DFT results

Ag3Al5 (P4/mmm), (110) surface, 6.1 Å film by PBEsol (remark: doubtful) -> density of states within about 0.2 eV of the Fermi energy 0.337 states/eV per atom
AuCu4 (I4/m) by PBEsol -> density of states within about 0.2 eV of the Fermi energy 0.297 states/eV per atom, G_H 48.46 GPa, Hill Young's modulus E_H 132.8 GPa, elastic constant C11 224.3 GPa, elastic constant C12 131.6 GPa, elastic constant C13 154.1 GPa
platinum ditelluride (PtTe2) (P6_3mc), 2D slab, N = 4 layers by SG4 -> density of states within about 0.2 eV of the Fermi energy 0.331 states/eV per atom
Ti2Pt2Pd(100) (P4/mbm), slab thickness = 14.6 Å by rMS-RPBEl -> density of states within about 0.2 eV of the Fermi energy 0.779 states/eV per atom
Rh2Ni3 (R-3m) by PBEsol -> density of states within about 0.2 eV of the Fermi energy 1.634 states/eV per atom, spin polarization near the Fermi level -31.12 %, max. atomic spin moment m_s 0.774 Bohr magnetons
SrAu3 (R-3m) by vdW-DF3-opt1 -> density of states within about 0.2 eV of the Fermi energy 0.315 states/eV per atom, average v_F 8.053 10⁵ m/s
Sc3NiAl3Si2(10-10) (P-62m), slab thickness = 11.3 Å by HISS -> density of states within about 0.2 eV of the Fermi energy 0.197 states/eV per atom
LaAgZn2(001) (Pnma), slab thickness = 10.2 Å by HSE06 -> density of states within about 0.2 eV of the Fermi energy 0.581 states/eV per atom